[DFT-r2SCAN] hexagonal Sc6CuP2 [P-62m]: site moments (Cu) = 0.10 μB
[r²SCAN+U] CaMnGe2O7 [C2]: effective density of valence states at 300 K = 2.7e+20 per cm³, distance to the next valence band of its spin = 0.16 eV, distance to the valence top of the other spin = 0.04 eV
[DFT-r2SCAN] tetragonal Ta5B2As [I4/mcm]: states at Fermi level with spin-orbit coupling = 0.17 per eV per atom
[DFT-HSE06] RbTc(PO4)2 [C2/m]: calculated band gap = 0.4 eV
[DFT-r2SCAN] tetragonal PrIr4B4 [P42/n]: interband ε2 (0.5 eV) = 46, interband ε2 (0.75 eV) = 31, interband ε2 (1 eV) = 19, interband ε2 (1.25 eV) = 20, interband ε2 (1.5 eV) = 18, interband ε2 (2 eV) = 20
[r²SCAN+rVV10] orthorhombic Cs2NaBi [Cmcm]: hole mass (along c) = 2.5 m_e, hole mass (along a) = 2.6 m_e, hole mass (along b) = 4.3 m_e
[DFT-r2SCAN] tetragonal SrPd2P2 [I4/mmm]: interband ε2 (3 eV) = 8.5, interband ε2 (5 eV) = 6.4
[r²SCAN+rVV10] monoclinic C8H12ClN3O3S [P21]: electron mass (at 4° from a) = 4.3 m_e, electron mass (along b) = 16 m_e, electron mass (at 4° from the normal to the ab plane) = 22 m_e
[DFT-r2SCAN] Mg7Zn5 [C2/m]: width of hyperbolic range = 0.00 eV, mean interband ε2 from 800 to 2500 nm = 68
[DFT-r2SCAN] cubic Zn3MnSe4 [P-43m]: mean Bader basin volume (Zn) = 14.6 Å³, mean Bader basin volume (Mn) = 12.8 Å³, mean Bader basin volume (Se) = 33.0 Å³
[DFT-r2SCAN] cubic Cu3N (copper nitride) [Pm-3m]: bulk over shear modulus = 3.13, longitudinal sound speed = 5.43 km/s, transverse sound speed = 2.57 km/s, mean sound speed = 2.89 km/s, Debye temperature = 361 K, minimum lattice thermal conductivity = 1.0 W/(m K)
[DFT-HSE06] orthorhombic C2H8Hg3NSb3Se8 [Aem2]: calculated band gap = 2.5 eV
[r²SCAN+rVV10] hexagonal Ca3AuSn3Bi2 [P-62m]: states at Fermi level with spin-orbit coupling = 0.45 per eV per atom
[r²SCAN+rVV10] monoclinic C4H18CaCl2O8 [C2/c]: mean Bader charge (Ca) = 1.68 e, mean Bader charge (H) = 0.42 e, mean Bader charge (C) = 0.50 e, mean Bader charge (O) = -1.21 e, mean Bader charge (Cl) = -0.75 e
[r²SCAN+rVV10] orthorhombic BaGdAuSe3 [Cmcm]: largest spin moment within a sphere = 6.98 μB, best other order less best altermagnet = -0.3 meV per magnetic atom
[DFT-r2SCAN] monoclinic Zr6CN5 [C2/m]: states at the Fermi level per eV per atom of its element (Zr 4d) = 0.43, states at the Fermi level per eV per atom of its element (C 2p) = 0.085, states at the Fermi level per eV per atom of its element (N 2p) = 0.097
[DFT-r2SCAN] Ta2NiAs [Amm2]: states at Fermi level with spin-orbit coupling = 0.43 per eV per atom
[DFT-r2SCAN] Y8PtIn3 [P63mc]: states at the Fermi level = 0.49 per eV per atom
[r²SCAN+rVV10] monoclinic C7H5FN2S [P21/c]: nearest neighbours (H–N) = 1.01 Å, nearest neighbours (C–H) = 1.08 Å, nearest neighbours (C–N) = 1.30 Å, nearest neighbours (C–F) = 1.35 Å, nearest neighbours (C–C) = 1.38 Å, nearest neighbours (C–S) = 1.74 Å
[DFT-r2SCAN] orthorhombic MnNi3 [Pmmm]: permittivity at 633 nm (ε1) = -4.1, permittivity at 633 nm (ε2) = 24
[DFT-r2SCAN] trigonal PdZrF6 [P-31c]: electron density of states mass = 33 m_e, effective density of conduction states at 300 K = 4.7e+21 per cm³, distance to the next conduction band of its spin = 0.00 eV, hole mass = 17 m_e, hole density of states mass = 16 m_e, effective density of valence states at 300 K = 1.6e+21 per cm³
[DFT-r2SCAN] Mg2In5Bi [Pbam]: quadrupole coupling size (Bi) = 381 MHz, highest NQR line (Bi) = 62.7 MHz
[DFT-r2SCAN] monoclinic PdInGa3 [P21/m]: permittivity at 633 nm (ε1) = -21, permittivity at 633 nm (ε2) = 33
[DFT-r2SCAN] Ti3Ga7 [C2/m]: states at the Fermi level per eV per atom of its element (Ti 3d) = 0.98, states at the Fermi level per eV per atom of its element (Ga 4s) = 0.041, states at the Fermi level per eV per atom of its element (Ga 4p) = 0.14